Computed values

At the DFT-PBE level, Y3NbO7 (Cmcm) shows a directional harmonic mean hole mass ⟨1/mh*⟩⁻¹ of 2.006 m0.
At the r²SCAN+rVV10 level, AuCu3-type LuPd3 shows an avg. Fermi velocity vF of 4.473 10⁵ m/s.
At the DFT (LDA) level, BaAl2ZrO6 (I-42m) (remark: doubtful: it includes the strain energy of another functional's geometry) shows an enthalpy of formation of -3.29 eV per atom.
According to DFT-PBEsol, SnSiO3 (Pm-3m) has an atomic volume of 10.0 Å3/atom.
At the WC level, Ta5MoN6 (P-6m2) (-1.2% biaxial strain in the (0001) plane) shows a DOS within ~0.4 eV of EF of 0.184 states/eV per atom.
At the vdW-DF-C09 level, PdSe2 (P63/mmc) shows an enthalpy of formation of -0.03 eV per atom.
At the PET-OMAD-S+D3(BJ) (machine-learned potential) level, octalithium silicate (P63cm) (sheared by +4.5% between the [11-20] and [1-100] axes) shows an E_strained − E_unstrained of 3.076 meV atom⁻¹ and a shear stress of 2.550 GPa.
According to DFT (LDA), Fe5PtNi4 (P4/mmm) has a computed E_gap of 0.00 eV.
At the DFT-PBE level, WMo4As3P2 (Cm) ((010) plane strained biaxially by +2%) shows an atomic volume of 16.0 Å3/atom.
At the DFT-PBEsol level, Sn3Ge4Se4Te3 (R3m) (+0.8% biaxial strain in the (0001) plane) shows an atomic volume of 25.8 Å3/atom.
According to HSE06@PBE, Hf3Ge3N8 (R3) has a computed E_gap of 2.24 eV.
According to HSEsol, manganese selenide (R-3m) ((11-20) biaxial strain, ε∥ = +2%, ε⊥ = 0) has a net spin moment of 0.00 μ_B/atom.
At the DFT-r2SCAN level, Li2CdSn (Fm-3m) shows an atomic volume of 18.7 Å3/atom.
At the DFT-r2SCAN level, TiTaRu2 (P4/mmm) (using the TiWRu2 cell parameters) (remark: without LO-TO splitting) shows an ω_max(Γ) of 300 cm-1.
At the HSE06@PBE level, silver bromide (F-43m) shows a computed lowest direct band-gap energy E_dir of 2.414 eV. When AgBr (phase not stated) is measured, the smallest direct gap is 4.44 eV (4.2 K, exciton peak plus binding energy, optical absorption).
At the DFT-PBEsol level, HfZr2NbS8 (Pmm2) shows an atomic volume of 23.1 Å3/atom.